Computed values

SrZrAg2Ga2 [Imm2], (100) surface, 6.4 Å film by PBE -> DOS within ~0.2 eV of EF 0.876 states/eV per atom
KLaTiO4 [P4/nmm], (100) surface, 3.8 Å film by LDA -> EA 2.07 eV